Computed values

We ran GGA-PBEsol on SrCa2LaRh (P4/mmm) and found that its incompressibility is 31 GPa.
When Zr4CoPd (P4/mmm) is calculated with rev-vdW-DF2, the net magnetization is 0.06 μB/atom.
When CsLuO2 (P63/mmc) (in the unit cell of RbLuO2) is calculated with PET-OMAD-S (machine-learned potential) (remark: without LO-TO splitting), the ω_max(Γ) is 484 cm⁻¹.
We ran DFT-LDA on titanium dioxide (TiO2) (Ibam) (remark: doubtful: it includes the strain energy of another functional's geometry) and found that its ΔEf is -3.18 eV per atom. When TiO2 (phase not stated) is measured, the formation enthalpy is -944.7 kJ/mol (298 K).
When CaNi2As2 (I4/mmm) (in the unit cell of CaRu2As2) is calculated with PBEsol+DMFT, the largest long-lived d-shell local moment in the paramagnetic state is 0.068 Bohr magnetons, the highest instantaneous on-site magnetic moment of the d electrons is 0.977 Bohr magnetons and the quasiparticle mass enhancement is 1.304.
When Li4RaSb2 (R-3m) (+1% biaxial (0001) strain at constant perpendicular cell length) is calculated with revTPSS, the strain energy per atom is 1.229 meV atom⁻¹ and the mean in-plane stress (negative in compression) is 0.763 GPa.
We ran PET-OMAD-S (machine-learned potential) on BaIn2H2 (P-3m1) and found that its G_VRH is 26.91 GPa, its Hill-averaged Young's modulus is 63.43 GPa, its C11 is 92.78 GPa, its C12 is 28.55 GPa, its C13 is 12.39 GPa and its C33 is 37.99 GPa.
When NaBaSrO6I (F-43m) is calculated with GGA-PBEsol, the ΘD (elastic) is 401.9 K.
When BaBS3 (P1) is calculated with r²SCAN, the ΘD (elastic) is 220.9 K.
We ran rVV10 on SnC2N2Se2 (P-1) and found that its calculated minimum vertical band gap is 2.112 eV.
When Ba2Br5 (Ibam) (biaxially strained by -1.5% in the (001) plane) is calculated with vdW-DF-cx (remark: doubtful), the density of states within about 0.4 eV of the Fermi energy is 0.243 states/eV per atom.
When ordered Sc0.5Al0.5N (P3m1) is calculated with PET-OMAD-S (machine-learned potential), the volume is 12.2 Å³ per atom.
When Mg2Os2P (P4/mbm) is calculated with TM, the ΔEf is -0.10 eV per atom.
We ran r²SCAN on Ba2Au2Sn (Immm) and found that its density of states within about 0.2 eV of the Fermi energy is 0.289 states/eV per atom.
When La2SeO5 (Aem2) (at 8 GPa) is calculated with GGA-PBEsol, the static relative permittivity is 16.3.
We ran r²SCAN on Ti4SiC2Sb (P-6m2) and found that its volume is 13.9 Å³ per atom.